First-principles data

Crystal & Symmetry & Case & Functional & Remark & Result \\
\hline
monoclinic HfO2 & P2_1/c & niobium atom occupying a hafnium lattice site next to an oxygen vacancy defect, at the O site with 3 Hf neighbors (average distance 2.08 Å), spin moment 0 μB in the +3 charge state and 1 μB in the +2 charge state & hybrid DFT (HSE06) & the pair isn't bound at some charges; such energies were too low in their lab check & vertical optical emission energy, conduction band to defect, charge +3 before capture 1.54 eV; vertical photoionization energy for electron emission from charge state +2 3.75 eV \\
clean silver (111) surface & - & ordered monolayer of the phosphonic acid C10H6F17O3P (R-PO(OH)2 → RPO3H* + ½ H2, R = 1H,1H,2H,2H-perfluorodecyl), molecular coverage 3.47 nm⁻², 1 per periodic cell & BEEF-vdW on rev-vdW-DF2 geometries & this kind of calculation missed its lab check; such changes were mostly too negative & work function shift ΔΦ on coating 1.42 eV \\
gaseous CF3OCH3⁺ & - & doublet, cation of: methyl trifluoromethyl ether & ωB97X-D3(BJ) & - & Hirshfeld partial charge on the CH3 unit 0.52 e; O partial atomic charge (Hirshfeld) 0.09 e; Hirshfeld charge on the C atom not bonded to H 0.36 e; min. signed Hirshfeld charge on one F atom 0.01 e; max. Hirshfeld charge on one F atom 0.02 e; sum of Hirshfeld atomic spin populations over the CH3 group 0.34 \\
monoclinic Ga2O3 & - & oxygen vacancy defect next to interstitial hydrogen, 3-fold Ga-coordinated O site, mean distance 1.91 Å, total magnetic moment 1 μB for q = +2 and 0 μB for q = +1, metastable configuration for q = +1 & HISS & one charge is never the lowest (negative U); the pair isn't bound at some charges; such values missed their lab check & emission bandwidth at 0 K for electron capture by a center of charge +2 0.51 eV \\
F at the coincidence interface of Rh(111) with TiN(001) & - & one solute atom per 1.00 nm², matched at 16:11 surface cells, rotated by 4.3°, TiN strained by 2.4% and -0.8% & DFT (r2SCAN) & not checked against measurements; an idealized interface, with no sites tried inside the TiN; the host has moments that may be an artifact & free-surface segregation energy of a solute from a substitutional site in bulk Rh to the TiN fracture surface (negative if bound) -5.44 eV \\
isolated Rh adatom on H-covered Ru(0001) (1 ML H, fcc sites) & - & - & transition-state theory on r2SCAN+rVV10 & this method missed its lab check on barriers; it has partly or wholly broken a bond of the surface; the prefactor is assumed, and may be tenfold off & rate constant k_hop(25 °C) per path, easiest direction 320000 s⁻¹; rate constant k_hop(100 °C) per path, easiest direction 1.2e+07 s⁻¹; rate constant k_hop(250 °C) per path, easiest direction 7.7e+08 s⁻¹; rate constant k_hop(400 °C) per path, easiest direction 8.3e+09 s⁻¹ \\
aqueous conversion of [Hf(H3SiO4)(OH)(H2O)5]²⁺ (distorted pentagonal bipyramidal, singlet, ligand bound by 1 O, protonated at O ×3) to [Hf(H3SiO4)(OH)(H2O)4]²⁺ (octahedral, singlet, ligand bound by 1 O, protonated at O ×3) & - & balanced by liquid water; ligand, in any protonation state: silicate & LC-ωPBE-D3(BJ)/SMD//B3LYP-D4 with no outer waters & not checked against measurements & ΔG⦵ at 25 °C -1.5 kJ mol⁻¹ \\
the gas-phase dissociative ionization e⁻ + WF2(OH) → WF2 + OH⁺ + 2 e⁻ & - & - & PBE0-D3(BJ)//ωB97X-D3(BJ) & not checked against measurements; a ground state's spin is unsure & thermochemical threshold at 0 K 17.47 eV \\